Computed values

- NbW3S8 (Pmm2), -1% biaxial strain in the (010) plane: PBE+D3(BJ) (remark: doubtful) density of states within about 0.4 eV of the Fermi level 0.234 states/eV per atom
- monoclinic Ta₂SbAsS₁₀ (Pm), at p = 10 GPa: PBEsol density of states within about 0.4 eV of the Fermi level 0.278 states/eV per atom
- Hf2ZrC3 (C2/m): LDA density of states within about 0.4 eV of the Fermi level 0.149 states/eV per atom
- tetragonal ZrNbGe₂O₈ (P-4m2): optB88-vdW (remark: doubtful) density of states within about 0.4 eV of the Fermi level 0.172 states/eV per atom